Computed values

An O atom (bonded to 3 Ga; 3.96 Å from the defect) at interstitial H (charge -1; as a hydroxyl; nearest metals Zn at 2.4 Å, Zn at 2.4 Å, Zn at 2.4 Å, Zn at 2.7 Å and Ga at 2.9 Å) in amorphous GaZnO_x (Ga/Zn = 1/2) was studied in r2SCAN meta-GGA (remark: not checked against measurements; a learned potential made the glass; it may ionize in a larger cell; metals trap two of the electrons, and in HSE06 such forms are almost never as stable as charge +1; includes a lasting rearrangement of the glass; without the cell's charged background, about 0.2 eV higher per unit of positive charge; with the core hole its sign may differ), where its initial-state chemical shift of the O 1s binding energy from its mean in the defect-free film equals 0.34 eV and its O 1s binding energy shift in the initial-state approximation, relative to the same atom without the defect equals -0.01 eV.
Within HSE06 on r2SCAN+rVV10 geometries, gadolinium-doped HfO$_{2}$ in the polar Pca2_1 phase, Gd on 6.25% of cation sites with compensating V_O on 1.56% of O sites (polar-phase (111) in-plane lattice, ε$_{∥}$ = 0%, this phase in its lowest-energy epitaxial orientation, single quasirandom Hf$_{30}$Gd$_{2}$O$_{63}$ supercell) (remark: not checked against measurements; 4f levels left out) is found to have a theoretical energy gap (counting any defect levels) of 4.91 eV.
Within r2SCAN+rVV10, the band of the antisymmetric Mo-C stretch of C bonded to Mo and O (3 modes per cell) at the reacting site after the step Mo(CO)6 → Mo(CO)5* + CO on β-Si$_{3}$N$_{4}$(0001) covered with NH$_{2}$ (6.0 nm⁻²) and NH (6.0 nm⁻²) (lateral cell size 1.5 nm²) (remark: not checked against measurements; the product may have lower forms; less sure, as it couples to atoms that were held) is found to have an infrared band strength per cell for out-of-plane polarisation of 1.0 km/mol.
Within DFT (PBEsol), random substitution of iridium by chlorine in cubic AlIr [Pm$\bar{3}$m] (24% of Ir sites, equivalent to 11.8 per 100 total lattice sites) (remark: the lattice partly rebuilt itself on relaxing; a cell changed shape, which a film might not allow; not fully relaxed) is found to have a g(E$_{F}$), electronic density of states per atom at the Fermi level of 0.25 states/(eV atom).
N on an interstitial site at the Shockley partial with a 90° angle between Burgers vector and dislocation line in cubic germanium [Fd$\bar{3}$m] (Burgers vector 1/6⟨112⟩, line along ⟨110⟩, glide plane (111), core structure: glide set, with the double-period reconstruction, one defect per 16.1 Å of line) was studied in HSE06 on r2SCAN geometries (remark: the same calculation in r2SCAN missed its lab check in Si; the core shifts or is rebuilt, so it depends on the defects' spacing; an electronic state is unsure), where its defect–dislocation interaction energy, attraction counted as positive, Fermi energy 0.04 eV above the valence band edge equals 1.42 eV and its defect–dislocation interaction energy, attraction counted as positive, Fermi energy 0.61 eV above the valence band edge equals 1.99 eV.
Within HSE06 + transition-state theory with a kT/h prefactor, an N vacancy close to the SiO$_{2}$/GaN interface for the two polar orientations of GaN (0.7 Å into the GaN from interface 2, the N face, (000-1), of GaN against SiO2, total charge +1, reaction: among the atoms of the N vacancy + H2, a step that breaks Ga-H and Si-H and forms Ga-H and Si-H) (remark: one path at one site in one model; a more direct path may be much lower; not checked against measurements) is found to have a log10 k$_{f}$ (k$_{f}$ in s⁻¹, ZPE-corrected) at 125 °C of 1.7 and a log10 k$_{f}$ (k$_{f}$ in s⁻¹, ZPE-corrected) at 400 °C of 6.5.
Within HSE06 ΔSCF on r2SCAN+rVV10 geometries, a C atom (in CH3; bonded to 3 H, and to Si of the surface) of reacted GaMe3 (split into C2H6BrGa (with Br from the slab, with no bond to the surface) and CH3 (on Si)) on Si(100)-(2×1), with one Br on each dimer atom (coverage 0.85 per nm²) (remark: its lab check passed, but had no case like this; other products may be lower) is found to have a C 1s binding energy (referenced to the vacuum level of the adsorbate-free surface, calibrated to one measured line) of 289.02 eV.
Within HSE06 on r2SCAN geometries, an In atom (bonded to 6 O; 2.70 Å from the defect) at interstitial H (charge +1; as a hydroxyl; nearest metals Ga at 2.3 Å, Ga at 2.6 Å, In at 2.7 Å, Ga at 2.8 Å and In at 3.0 Å) in amorphous In-Ga-Zn-O (In:Ga:Zn = 1:2:1) (remark: such values missed their lab check, which had only other elements; a learned potential made the glass) is found to have a nuclear quadrupole interaction constant C_Q(¹¹⁵In) of 229 MHz.
Within r2SCAN-D4/SMD//B3LYP-D4, the aqueous cleavage of the Si-N bond of Si(NH2)(OH)2-NH2 (a cluster model of silicon nitride) by HF with H3PO4 (3 further explicit waters, etchant at 1 mol/L, its parts already together, associative path) (remark: this method missed its lab check; ωB97M-V's Si-N barriers are far below those from measured etch rates) is found to have an effective activation Gibbs energy at 25 °C (maximum rise above the lowest preceding minimum, reactants included) of 56.5 kJ/mol and a per-bond log10 TST rate (rate in s⁻¹) for 1 M preassociated etchant at T = 25 °C of 2.9.
The recoil ejection of AlF from the surface of AlN(10-10), with one F on each top Al and one H on each top N (kick along the outward normal to the group AlF as a whole, which has 3 Al-N bonds to the surface and whose Al lies 1.56 Å below the highest atom, 0.93 nm² cell at 0 K, one trajectory after a recoil of 14.74 eV) was studied in r2SCAN molecular dynamics, where its potential energy change at 86.9 fs equals 11.61 eV and its potential energy change at 116.44 fs equals 10.53 eV.
Within HSE06 on r2SCAN+rVV10 geometries, antipolar Pbca-HfO$_{2}$ with 6.25% of the host cations replaced by scandium and 1.56% of the oxygen sites left vacant to compensate (polar-phase (001) in-plane lattice, ε$_{∥}$ = -2%, this phase in its lowest-energy epitaxial orientation, single quasirandom Hf$_{30}$Sc$_{2}$O$_{63}$ supercell) (remark: not checked against measurements) is found to have a relative energy (polar Pca2_1 film = 0) of -51.8 meV per formula unit.
Within r2SCAN meta-GGA, an O atom (bonded to 3 In and 1 Ga; 3.50 Å from the defect) at an O vacancy with one H 4.1 Å away (charge -1; as H on metal; the missing O was bonded to 1 In and 2 Ga; the metals nearest to the vacant site are In at 1.6 Å, In at 1.6 Å, In at 2.9 Å, In at 3.2 Å and Ga at 3.5 Å) in amorphous In-Ga oxide (In:Ga = 2:1) (remark: such values missed their lab check; a learned potential made the glass; metals trap two of the electrons, and in HSE06 such forms are almost never as stable as charge +1) is found to have an oxygen-17 quadrupolar coupling C_Q of -4.43 MHz and an electric field gradient asymmetry parameter of 0.62.